crystal, space group, system, method, result
monoclinic V3WRh8, C2/m, -, r2SCAN+SOC, DOS within ~0.4 eV of EF 1.006 states/eV per atom
tetragonal CdZnS2, P-4m2, "point defect O_i[0], 32-atom supercell", DD-RSH-CAM, calculated maximum bandgap in the neighbourhood of the Fermi energy 2.949 eV; calculated HOMO-LUMO gap 2.949 eV
monoclinic YZn12, C2/m, "point defect Mg_Zn (site 3 of 3), 1 in every 24 substituted", r2SCAN+SOC, DOS within ~0.4 eV of EF 0.212 states/eV per atom
tetragonal Ba2AgIn3Sn4, P-4m2, -, r2SCAN+SOC, DOS within ~0.4 eV of EF 0.330 states/eV per atom